First-principles data

ZrCuGe (zirconium copper germanide) [Pnma], r2SCAN-relaxed structure, b < a < c / DFT-HSE06 / ballistic conductance per area (across the (111) plane): 0.353 ×10¹⁵ S/m²
MoO2I2(ads) on Mo3Si(110) with Si termination / optB88-vdW//rev-vdW-DF2 (remark: the same calculation in rev-vdW-DF2 missed its lab check on binding energies) / harmonic free energy of adsorption at 10 Pa (200 °C): -2.35 eV / harmonic free energy of adsorption at 10 Pa (300 °C): -2.04 eV / harmonic free energy of adsorption at 10 Pa (400 °C): -1.74 eV